Computed values

Compound; Case; Method; Remark; Dissociation energy at 0 K [eV]
dissociation of WCl₂Br₃ into WClBr₃ and Cl in the gas phase; -; PBE0-D3(BJ)//ωB97X-D3(BJ); not checked against measurements; 2.72
dissociation of WOCl₄(OH₂) into WCl₄(OH₂) and O in the gas phase; -; B2GP-PLYP-D3(BJ)//ωB97X-D3(BJ); not checked against measurements; 6.32
gas-phase dissociation GeCl3(NEt2) → GeCl2(NEt2) + Cl; -; ωB97M-V//ωB97X-D3(BJ); not checked against measurements; 3.78
the gas-phase dissociation InH2(OEt) → InH(OEt) + H; -; r²SCAN-D4//ωB97X-D3(BJ); not checked against measurements; 2.80
gas-phase dissociation SMe → H2CS + H; parent molecule: methanethiyl radical; r²SCAN-D4//ωB97X-D3(BJ); not checked against measurements; 2.34
gas-phase dissociation Hf(MeCp)Me(OMe) → Hf(MeCp)Me + OCH3; -; ωB97M-V//ωB97X-D3(BJ); "not checked against measurements; spin-contaminated"; 5.16
gas-phase dissociation SiHMe(OEt)2 → SiH(OEt)2 + CH3; -; CCSD(T)//ωB97X-D3(BJ); not checked against measurements; 4.06
gas-phase GeCl₂(OH₂) fragmentation yielding GeCl₂ and H₂O; -; B2GP-PLYP-D3(BJ)//ωB97X-D3(BJ); not checked against measurements; 0.51
gas-phase dissociation Zr(NMe2)2(OH)2 → Zr(NMe2)2(OH) + OH; -; r²SCAN-D4//ωB97X-D3(BJ); not checked against measurements; 5.24
gas-phase dissociation Nb(NMe2) → Nb + NMe2; -; PBE0-D3(BJ)//ωB97X-D3(BJ); not checked against measurements; 3.37
gas-phase dissociation AlMe3(SMe2) → AlMe2(SMe2) + CH3; -; CCSD(T)//ωB97X-D3(BJ); not checked against measurements; 3.60
separation of gas-phase W(PH₃) into neutral W and PH₃ fragments; -; B2GP-PLYP-D3(BJ)//ωB97X-D3(BJ); "not checked against measurements; includes a large, rough spin-orbit shift; a ground state's spin is unsure; the neutral has a lower form"; 1.06
gas-phase InH₂(OH₂) fragmentation yielding InH₂ and H₂O; -; B2GP-PLYP-D3(BJ)//ωB97X-D3(BJ); not checked against measurements; 0.34
gas-phase dissociation BF3(SMe2) → BF2(SMe2) + F; -; ωB97M-V//ωB97X-D3(BJ); not checked against measurements; 7.28
reaction WBr(g) → W(g) + Br(g); -; PBE0-D3(BJ)//ωB97X-D3(BJ); "not checked against measurements; a ground state's spin is unsure"; 3.58
the gas-phase dissociation [GaH3]2 → GaH3 + GaH3; -; CCSD(T)//ωB97X-D3(BJ); not checked against measurements; 1.04
gas-phase dissociation Si(OMe)3(StBu) → Si(OMe)3 + StBu; -; ωB97M-V//ωB97X-D3(BJ); not checked against measurements; 4.16
gas-phase dissociation Ru(allyl)I(CO)2 → RuI(CO)2 + allyl; -; B2GP-PLYP-D3(BJ)//ωB97X-D3(BJ); not checked against measurements; 2.71
the gas-phase dissociation SiCl(NH2)2 → SiCl(NH2) + NH2; -; B2GP-PLYP-D3(BJ)//ωB97X-D3(BJ); not checked against measurements; 2.52
the gas-phase dissociation SbBr → Sb + Br; -; B2GP-PLYP-D3(BJ)//ωB97X-D3(BJ); not checked against measurements; 2.61
the gas-phase dissociation Mo(PMe3) → Mo + PMe3; -; PBE0-D3(BJ)//ωB97X-D3(BJ); "not checked against measurements; a ground state's spin is unsure"; 0.50
dissociation of SiClBr into SiCl and Br in the gas phase; -; r²SCAN-D4//ωB97X-D3(BJ); not checked against measurements; 3.77
the gas-phase dissociation AlMe2(nPr) → AlMe(nPr) + CH3; -; PBE0-D3(BJ)//ωB97X-D3(BJ); not checked against measurements; 3.39
dissociation of SbHBr into SbH and Br in the gas phase; -; PBE0-D3(BJ)//ωB97X-D3(BJ); not checked against measurements; 2.69